perovskite-structured SrSnO3, (111) film at -2% biaxial strain, space group P21/c, pseudocubic axes a ≤ b ≤ c; LDA (remark: the same calculation in r2SCAN+rVV10 missed its lab check; r2SCAN+rVV10 missed a lab check of how strain shifts anatase's soft mode); soft-mode frequency along a: 152 cm-1; soft-mode frequency along b: 234 cm-1; soft-mode frequency along c: 234 cm-1; soft-mode share of the ionic permittivity along a: 0.19; soft-mode share of the ionic permittivity along b: 0.16; soft-mode share of the ionic permittivity along c: 0.16
an isolated pair of neutral Re and Pb atoms, lowest electronic state found, the interaction energy over the bare nuclei's repulsion; scalar-relativistic r²SCAN (remark: not checked against measurements; lacks spin-orbit coupling, which matters here); screening function (2 Å apart): 6e-05; screening function (2.2 Å apart): -2.15e-05; screening function (2.4 Å apart): -5.84e-05